Q: What does r2SCAN and r2SCAN+rVV10 give for triclinic Au2BaSiSeS3 (P1)?
A: The electronic permittivity is 6.16, the ionic permittivity is 5.66, the refractive index is 2.48, the birefringence is 0.232, the reflectance below the gap is 0.181 and the electronic polarisability is 29.9 Å³ per formula unit.